First-principles data

Formula, Symmetry, System, Functional, Remark, Result
Ba₃SnO₅(100), "I4/mcm, no. 140", -, r²SCAN, perhaps lowered by a distortion, surface formation energy 0.59 J m⁻²
Th₅GeSe₄(010), "Immm, no. 71", -, r²SCAN, -, ΔE_N* (r2SCAN) -1.35 eV
TaRuP, "Pnma, no. 62", -, r2SCAN+rVV10, -, average volume per atom 13.9 Å^3/atom
Gd₇Ni₈TiO₁₆, "P-1, no. 2", -, HSE06, -, average volume per atom 15.1 Å^3/atom
Tb₅NiPb₃(11-20), "P6₃/mcm, no. 193", spin-unpolarized, r²SCAN, -, work function Φ 3.76 eV
Pb₆SiO₈, "P6₃mc, no. 186", -, r²SCAN, -, heat of formation -1.61 eV atom⁻¹
calcite-type ZnCO₃, -, hydrogen interstitial defect (Hᵢ), "r2SCAN+rVV10, against HSE06's band edges", -, "deepest defect transition level, from the nearer of the VBM and CBM 2.66 eV; donor ionization energy ΔED from the conduction band edge 2.66 eV; acceptor charge transition level referenced to the VBM 3.20 eV; formation energy of interstitial H⁺ with the Fermi level at the valence band maximum -1.12 eV"
GeI2Cl, C2/m, (130) surface, r2SCAN+rVV10, -, surface formation energy 0.11 J m⁻²